Q: What does vdW-DF3-opt1 give for Cs3RbOBr2 [Immm] (remark: doubtful: it includes the strain energy of another functional's geometry)?
A: The mixing energy relative to Rb4OBr2 and Cs4OBr2 in the I4/mmm structure is -11.53 meV per atom.

Q: What does MACE-MPA-0 (machine-learned potential) give for CsRb3OBr2 [Immm] (remark: doubtful: the cell and its end members may not have kept one structure)?
A: The mixing energy relative to Rb4OBr2 and Cs4OBr2 in the I4/mmm structure is 17.41 meV per atom.